{"formula": "β-NaFeO2-type MgSiN2", "case": "+2% (010) biaxial strain", "xc": "PBEsol", "me* [mₑ]": 0.34}
{"formula": "Na2In2GeS6", "sg": "Cc, no. 9", "case": "+2.25% axial strain along [100] at fixed cross-section", "xc": "PBE", "me* [mₑ]": 0.29}
{"formula": "InAl2GaO6", "sg": "R3, no. 146", "case": "+2% (0001) biaxial strain", "xc": "PBE", "me* [mₑ]": 0.28}
{"formula": "GeC5", "sg": "P3m1, no. 156", "case": "+1.2% (0001) biaxial strain", "xc": "PBEsol", "me* [mₑ]": 0.44}